{"formula": "amorphous In-Zn-O with In:Zn = 1:3", "case": "In atom (bonded to 5 O; 2.71 Å from the defect) at an O vacancy holding one H (charge +1; as H on metal; the missing O was bonded to 2 In and 1 Zn; nearest metals Zn at 1.8 Å, In at 2.1 Å, Zn at 2.7 Å, In at 2.7 Å and Zn at 2.9 Å)", "xc": "r²SCAN", "remark": "such values missed their lab check, which had only other elements; a learned potential made the glass; includes a lasting rearrangement of the glass", "¹¹⁵In nuclear quadrupole coupling constant (C_Q) [MHz]": 213, "quadrupole asymmetry parameter η": 0.41}
{"formula": "GeH4 adsorbed on bare W(110)", "case": "coverage 0.88 per nm², reacted: split into GeH (on W) and 3 × H (on W), 3 Ge-H bonds opened", "xc": "r2SCAN+rVV10", "total Bader charge of the atoms originally in the adsorbate [e]": -1.86, "work function change upon adsorption [eV]": -0.18}
{"formula": "GaN (gallium nitride)", "case": "N-B pair (N_i–B_Ga), charge 0, spin 1/2, about Cs symmetry, nucleus: Ga with 4 N at 1.92 to 1.94 Å, 2.97 Å from the atom with the most spin", "xc": "HSE06", "remark": "the isotropic part lacks core polarization", "smallest-magnitude principal value of the ⁶⁹Ga hyperfine tensor [MHz]": -34.3, "intermediate-magnitude principal value of the ⁶⁹Ga hyperfine tensor [MHz]": -35.7, "⁶⁹Ga A-tensor eigenvalue of largest magnitude [MHz]": -37.3}
{"formula": "unsupported 5-cation-layer slab model of the (11-20) surface of α-Ga2O3 (corundum, R-3c)", "case": "indices defined for lattice constants 5.0, 5.0, 13.4 Å, nothing adsorbed", "xc": "r2SCAN+rVV10", "remark": "the same calculation in HSE06 missed its lab check; the k-mesh can miss a band edge", "ionization energy from the bulk VBM averaged over both surfaces [eV]": 8.39}
{"formula": "Ru (ruthenium)", "sg": "P63/mmc, hexagonal", "case": "Ti on Ru's site at the I2 stacking fault on (0001)", "xc": "r²SCAN", "remark": "not checked against measurements", "ΔE_seg (site adjacent to the fault plane, nearest position, negative = segregation favored) [eV]": -0.259}
{"formula": "gaseous MoOCl4", "case": "name: tetrachlorooxomolybdenum", "xc": "r2SCAN-D4//ωB97X-D3(BJ)", "remark": "not checked against measurements", "first vertical ionization energy [eV]": 10.43, "IP_ad [eV]": 10.06, "EA_v [eV]": 3.75, "adiabatic electron affinity [eV]": 4.06, "vertical photodetachment energy of the anion [eV]": 4.13}
{"formula": "SiHCH3(ads) on the mixed Si–Ti termination of C54-TiSi2(131) (unit cell edges a < b < c)", "xc": "RPBE//rev-vdW-DF2", "remark": "the same calculation in rev-vdW-DF2 missed its lab check", "formation energy (gas-phase references: CH4, SiH4, H2) [eV]": -0.48}
{"formula": "Mo2RuB2", "sg": "Pnnm, orthorhombic", "case": "DFT-r2SCAN optimised structure, c_0 < a_0 < b_0", "xc": "LAK", "a-axis ρ₀λ figure of merit in the constant-mean-free-path approximation [×10⁻¹⁶ Ω m²]": 20.4, "(ρ₀λ)_b, constant mean free path [×10⁻¹⁶ Ω m²]": 11.1, "ρλ along the c axis at constant λ [×10⁻¹⁶ Ω m²]": 8.75, "ρλ product (constant mean free path, from the direction-averaged conductivity) [×10⁻¹⁶ Ω m²]": 11.8}
{"formula": "Mg-doped polar orthorhombic ZrO2 (Pca2₁) with Mg on 3.12% of cation sites and charge-compensating vacancies on 1.56% of O sites", "case": "(001) thin film under +1% epitaxial strain, equal biaxial, one Zr31MgO63 SQS supercell, single-domain, Cartesian 1 along the longest lattice vector of the polar cell, 3 along +P with fluorite as the zero of polarization", "xc": "r²SCAN", "remark": "not checked against measurements", "d33,f (clamped film, out-of-plane) [pm/V]": -4.61}
{"formula": "amorphous Si3N4 with 4.3 NH2 and 4.3 NH per nm²", "case": "diethyl sulfide adsorbed, 1.16 nm² cell, gas at 10 Pa", "xc": "transition-state theory on r2SCAN+rVV10", "remark": "not checked against measurements; one patch of a glass that a learned potential made; the slab has a lower form", "log10 of the fractional coverage of physisorbed or chemisorbed intact molecules in equilibrium with the gas at 250 °C, not counting reactions": -6.6}
{"formula": "AlAs (aluminum arsenide)", "case": "substitutional Ru impurity at the Al site (Ru_Al), charge state +1, free-carrier scattering neglected, defect concentration 1 × 10²⁰ cm⁻³", "xc": "PBEsol (partly with r2SCAN force constants) + T-matrix and Boltzmann transport", "remark": "the same calculation in r2SCAN missed its lab check on dopants that give free carriers; the defect's scattering is probably a little low", "average phonon-defect scattering rate at 0.5 THz due to force-constant changes only [ns⁻¹]": 0.0049, "average phonon-defect scattering rate at 1 THz due to force-constant changes only [ns⁻¹]": 0.086, "average phonon-defect scattering rate at 1.5 THz due to force-constant changes only [ns⁻¹]": 0.81, "average phonon-defect scattering rate at 2 THz due to force-constant changes only [ns⁻¹]": 6.5, "average phonon-defect scattering rate at 3 THz due to force-constant changes only [ns⁻¹]": 22, "average phonon-defect scattering rate at 4 THz due to force-constant changes only [ns⁻¹]": 36}
{"formula": "tin-alloyed rutile TiO2 containing 1 Sn in place of Ti per 8 formula units", "case": "(110) thin film strained to match IrO2 in plane, space group P1, a ≤ b in the ideal rutile setting", "xc": "PBEsol", "remark": "not checked against measurements", "unit cell parameter a [Å]": 4.509, "length of lattice vector b [Å]": 4.509, "c [Å]": 3.154, "volume per formula unit [Å3]": 32.07, "maximum absolute deviation of the lattice angles α, β, γ from 90° [°]": 0.7}
{"formula": "SiH2I2(ads) on CoSi2(110) with Co/Si termination", "xc": "optB88-vdW//rev-vdW-DF2", "remark": "the same calculation in rev-vdW-DF2 missed its lab check", "binding energy to the surface (negative if bound) [eV]": -1.03, "formation energy (gas-phase references: HI, SiH4, H2) [eV]": -2.39}
{"formula": "hydrogenated amorphous silicon, with 10% H (modelled as H12Si108)", "case": "one triplet O2 molecule, at one cell's lowest site, centred 2.51 Å from the nearest atom of the undisturbed glass, closest contact O to H 2.53 Å", "xc": "r2SCAN on r2SCAN+rVV10 geometries", "remark": "not checked against measurements; a learned potential made the glass; the search can miss sites where the gas takes an electron or reacts; for the intact gas, which may also react with the glass; another electronic state may be lower", "E_sol (vs. free gas, < 0 if bound) [eV]": -0.03}
{"formula": "Mg-doped polar orthorhombic Hf0.5Zr0.5O2 (Pca2₁) with Mg on 3.12% of cation sites and charge-compensating vacancies on 1.56% of O sites", "case": "(111) thin film, in-plane biaxial strain -2%, one Zr16Hf15MgO63 quasirandom supercell, homogeneous ferroelectric switching along the Pbcm path in which O²⁻ penetrates the cation planes", "xc": "HSE06 on r2SCAN+rVV10 geometries", "remark": "not checked against measurements", "polarization switching barrier [meV per formula unit]": 157.6}
{"formula": "polar orthorhombic (Pca21) HfO2", "case": "(111) film at +1% biaxial strain", "xc": "LDA", "remark": "not checked against measurements", "orientationally averaged static dielectric constant, clamped cell": 21.9, "static relative permittivity ε_r along the film normal at constant strain": 21.3, "mean electronic dielectric constant": 5.15, "static relative permittivity ε_r along the long axis a at constant strain": 19.6, "static relative permittivity ε_r along the b axis at constant strain": 24.5, "ε_cc(0) at fixed strain, c being the polar axis": 21.7}
{"formula": "bimolecular oxidative-addition reaction between IrH(CO)3(g) and HCl(g) producing IrH2Cl(CO)3(g)", "xc": "ωB97M-V//ωB97X-D3(BJ)", "Eckart tunneling correction factor for the highest transition state at 100 °C": 1.4, "Eckart tunneling correction factor for the highest transition state at 200 °C": 1.2, "Eckart tunneling correction factor for the highest transition state at 300 °C": 1.1, "Eckart tunneling correction factor for the highest transition state at 400 °C": 1.1}
{"formula": "Ag at the coincidence interface of Cu(111) with cubic (3C) SiC(111) terminated by Si", "case": "one impurity atom per 0.72 nm², near-coincidence match of 13:9 surface cells, in-plane rotation 13.9°, misfit accommodated by straining SiC -1.4% and -1.4%", "xc": "RPBE", "remark": "the same calculation in r2SCAN missed its lab check; an idealized interface, with no sites tried inside the SiC; the conductor would break within itself first; includes a transfer of charge that parted faces wouldn't have", "Rice-Wang change in work of separation per solute atom, solute on the SiC fracture surface (negative if embrittling) [eV]": -0.62}
{"formula": "perovskite SrTiO3 with 1 La for Sr and 1 N for O in 4 formula units", "case": "lowest arrangement found, stress-free, space group P1, pseudocubic axes a ≤ b ≤ c", "xc": "PBEsol on r2SCAN+rVV10 geometries", "remark": "not checked against measurements", "avg. N Born effective charge (BEC, aa component) [e]": -2.50, "bb component of the Born effective charge tensor averaged over N sites [e]": -2.44, "site-averaged BEC of N along c [e]": -7.44}
{"formula": "gas-phase dissociative electron attachment e⁻ + InCpMe → InCp + CH3⁻", "xc": "r2SCAN-D4//ωB97X-D3(BJ)", "remark": "not checked against measurements", "thermodynamic threshold (T = 0 K) [eV]": 0.31}
{"formula": "IrI* → Ir* + I* on Ir(111)", "xc": "optB88-vdW//rev-vdW-DF2", "remark": "the same calculation in rev-vdW-DF2 missed its lab check", "transition-state energy relative to the adsorbed reactant [eV]": 0.46}
{"formula": "gaseous AlH(OSiMe3)⁺", "case": "singlet, rearranged, cation of: hydrido(trimethylsiloxo)aluminium", "xc": "ωB97X-D3(BJ)", "zero-point energy [eV]": 3.350}
{"formula": "InP (indium phosphide)", "case": "H-vacancy pair (H_i–V_P), charge +2, atom: In with 1 H at 1.86 Å and 3 P at 2.56 Å, 1.9 Å from the defect", "xc": "HSE06 ΔSCF on r2SCAN geometries", "remark": "such values missed their lab check, which had only other elements; one k-point can split like atoms by about 0.3 eV", "In 3d core-electron binding energy shift (ΔCEBE) relative to the pristine lattice [eV]": 0.55}
{"formula": "pseudomorphic Zn on clean Ti-terminated TiN(111)", "xc": "RPBE", "remark": "the same calculation in r2SCAN+rVV10 missed its lab check on wetting; the slab's magnetism may be an artefact", "ΔE per atom for adding monolayer 1 from unstrained bulk metal (< 0 for wetting) [eV]": -0.74, "differential formation energy per atom of monolayer 2 (reference: unstrained bulk metal) [eV]": -0.06, "differential formation energy per atom of monolayer 3 (reference: unstrained bulk metal) [eV]": -0.01, "Δγ = (E_ML/sub − E_sub − N E_bulk)/A [J/m2]": -1.53, "energy released per atom on forming the first monolayer from free gas-phase atoms (positive if exothermic) [eV]": 1.48}